a monoclinic InYB$_2$N$_4$(010) slab in #8 (4.3 Å film) was studied in HSE06@PBE, where its CBM depth below vacuum equals 3.23 eV.
Within GGA-PBEsol, monoclinic ZnMg$_5$S$_2$Se$_3$Te in #6 is found to have an effective mass of electrons of 0.19 m_e.